[r²SCAN+rVV10] H2Na4Pt5 (P4/mnc, tetragonal): bulk modulus B_0 = 86 GPa
[r2SCAN] Ge3O8Pt (C2/c, monoclinic): bulk modulus B_0 = 255 GPa
[r²SCAN+rVV10] Na2O8Sr7 (R-3m, rhombohedral): bulk modulus B_0 = 88 GPa
[r²SCAN+rVV10] CsHg4 (I4/mmm, tetragonal): bulk modulus B_0 = 24 GPa
[r2SCAN] Bi5NiPd10Te7 (P3m1, trigonal): bulk modulus B_0 = 80 GPa
[r2SCAN] Ba2O6TeTi (R3, rhombohedral): bulk modulus B_0 = 67 GPa
[r2SCAN] GeNi2Zn3 (Fd-3m, cubic): bulk modulus B_0 = 141 GPa
[r2SCAN] Ag3NbS4 (P-43m, cubic): bulk modulus B_0 = 24 GPa